* ordered CdSn0.5Ge0.5P2 (I-4, no. 82): r2SCAN shear modulus 34.8 GPa, Young's modulus 89.5 GPa, Poisson ratio 0.28, density 4.68 g/cm³, hydrostatic bulk modulus 69.1 GPa, universal anisotropy index 0.68
* CaRh6SiSb3 (P-6m2, no. 187): r2SCAN nearest neighbours (Rh–Si) 2.49 Å, nearest neighbours (Rh–Sb) 2.59 Å, nearest neighbours (Ca–Sb) 3.12 Å
* Ti4Ta2C3Sb3 (C2/c, no. 15): r2SCAN states at the Fermi level per eV per atom of its element (Ti 3d) 0.87, states at the Fermi level per eV per atom of its element (Ta 5d) 0.53, states at the Fermi level per eV per atom of its element (C 2p) 0.077, states at the Fermi level per eV per atom of its element (Sb 5s) 0.019, states at the Fermi level per eV per atom of its element (Sb 5p) 0.34
* RbTlAg2Cl4 (I222, no. 23): r²SCAN+rVV10 shifted to the HSE06 gap refractive index at 589 nm (along a) 2.02, refractive index at 589 nm (along b) 2.02, refractive index at 589 nm (along c) 1.95
* ordered RbIn0.5Al0.5Se2 (Fddd, no. 70): r²SCAN+rVV10 nearest neighbours (Al–Se) 2.42 Å, nearest neighbours (In–Se) 2.57 Å, nearest neighbours (Rb–Se) 3.66 Å
* SrPt2InSb (P21/m): HSE06 calculated band gap 0.00 eV
* K4RuO5 (C2, no. 5): r2SCAN mean Bader basin volume (K) 20.5 Å³, mean Bader basin volume (Ru) 11.2 Å³, mean Bader basin volume (O) 17.2 Å³
* Pd5Zn2Al (Pbam, no. 55): r2SCAN mean Bader basin volume (Pd) 17.2 Å³, mean Bader basin volume (Zn) 11.1 Å³, mean Bader basin volume (Al) 5.9 Å³
* AuAlTe2 (P4_2/m, no. 84): r²SCAN+rVV10 electrons per atom (filled shells, Au 5d) 9.8, band centre from the valence band top (filled shells, Au 5d) -2.65 eV, electrons per atom (filled shells, Al 3p) 1.8, electrons per atom (filled shells, Te 5s) 1.7, band centre from the valence band top (filled shells, Te 5s) -10.47 eV, electrons per atom (filled shells, Te 5p) 4.3
* YFeNi2 (P6_3/mmc, no. 194): r2SCAN volume 16.2 Å³ per atom
* Rb3Ho3US8 (R-3m, no. 166): r²SCAN+rVV10 net moment without 4f moments 0.00 μB per formula unit
* AgNi2VSe4 (P-42m, no. 111): r2SCAN mean Bader charge (Ag) 0.31 e, mean Bader charge (Ni) 0.37 e, mean Bader charge (V) 1.32 e, mean Bader charge (Se) -0.59 e
* Cs2Zn3AcF12 (R-3m): HSE06 sizes of the largest moments within atomic spheres (Zn) 0.10 μB
* GaZr2(PO4)3 (R-3c, no. 167): r²SCAN shifted to the HSE06 gap refractive index at long wavelengths 1.74, electronic permittivity 3.03, refractive index at 589 nm 1.77, birefringence at long wavelengths 0.038, birefringence at 589 nm 0.040, Abbe number 37
* MgNbNi4 (F-43m): r2SCAN field gradient Vzz (Mg) 0.00 ×10²¹ V/m², field gradient Vzz (Nb) 0.00 ×10²¹ V/m², field gradient Vzz (Ni) -4.01 ×10²¹ V/m², field gradient's asymmetry (Ni) 0.00, quadrupole coupling size (Ni) 15.7 MHz, highest NQR line (Ni) 7.86 MHz
* C12H12HgN6O8 (P-1, no. 2): r²SCAN+rVV10 calculated least direct gap with spin-orbit coupling 2.97 eV
* CoVO3 (P-1, no. 2): HSE06 sizes of the largest moments within atomic spheres (Co) 2.56 μB, sizes of the largest moments within atomic spheres (V) 0.77 μB
* Al2UO6 (C2/m, no. 12): HSE06 calculated band gap 3.17 eV
* SrPtGeSi (Cmcm, no. 63): r2SCAN volume 20.7 Å³ per atom
* Y4HfP5 (I4/mmm, no. 139): r2SCAN shear modulus 71.2 GPa, Young's modulus 172 GPa, Poisson ratio 0.21, density 5.27 g/cm³, hydrostatic bulk modulus 99.8 GPa, universal anisotropy index 0.44
* Co2MnO6 (Cmce, no. 64): r²SCAN+U+rVV10 volume 10.2 Å³ per atom
* Cs4USe4 (I-42m, no. 121): r²SCAN+rVV10 magnetic moment 0.22 μB per atom
* 51R-carborundum: r2SCAN hole mass (in the ab plane) 1.2 m_e, hole mass (along c) 2.9 m_e; vs lab value: SiC (6H, P63mc): hole mass = 0.66 m_e (in the basal plane), hole mass = 1.85 m_e (along c, 298 K)
* LaRhCuGa2 (P4/nmm, no. 129): r2SCAN field gradient Vzz (La) -2.95 ×10²¹ V/m², field gradient's asymmetry (La) 0.00, quadrupole coupling size (La) 14.7 MHz, highest NQR line (La) 3.15 MHz, field gradient Vzz (Rh) 7.44 ×10²¹ V/m², field gradient's asymmetry (Rh) 0.00